{"formula": "Mg2PaOsO8", "sg": "Cmmm, No. 65", "xc": "r2SCAN meta-GGA", "modulus of the Os atomic spin moment with SO coupling [μ_B]": 0.34}
{"formula": "Y3PtIn3Ge2", "sg": "P-62m, No. 189", "xc": "r2SCAN meta-GGA", "Y 4d orbital occupancy per atom": 2.1, "mean energy of the filled yttrium 4d states measured from the Fermi level [eV]": -2.74, "Pt 5d orbital occupancy per atom": 9.0, "mean energy of the filled platinum 5d states measured from the Fermi level [eV]": -4.05, "In 5s orbital occupancy per atom": 1.0, "mean energy of the filled indium 5s states measured from the Fermi level [eV]": -6.66}
{"formula": "Rh2MnIn", "sg": "P4/mmm, No. 123", "xc": "r2SCAN meta-GGA", "ε_2 at 3 eV excluding the intraband (Drude) term": 14, "ε_2 at 5 eV excluding the intraband (Drude) term": 7.0}
{"formula": "Cu6GeWS8", "sg": "P63mc", "xc": "r2SCAN meta-GGA", "bulk elastic modulus [GPa]": 66}
{"formula": "Y5Rh2Ga", "sg": "I4/mcm, No. 140", "xc": "r2SCAN meta-GGA", "site-projected magnetic moment of Ga [μ_B]": 0.04}
{"formula": "SrMg14FeO16", "sg": "Pmmm, No. 47", "xc": "r²SCAN+U", "energy above hull (E_hull) [meV/atom]": 110, "density ρ [g/cm^3]": 3.84}
{"formula": "Mg3Ag2Au2", "sg": "C2/m", "xc": "r2SCAN meta-GGA", "avg. Bader charge (Mg) [e]": 1.58, "avg. Bader charge (Ag) [e]": -0.69, "avg. Bader charge (Au) [e]": -1.69}
{"formula": "HfZrNiAs", "sg": "P21/m, No. 11", "xc": "r2SCAN meta-GGA", "bulk elastic modulus [GPa]": 157}